Computed values

[r²SCAN+rVV10] bare wurtzite ZnO(10-10), ligand transfer O* + Hhfac → O-H* + hfac*, which hands hfac to a top Zn atom (originally bonded to 3 O), 1.34 nm² cell: r(O–Zn) for the newly formed bond, product = 2.19 Å, r(H–O) for the newly formed bond, product = 0.97 Å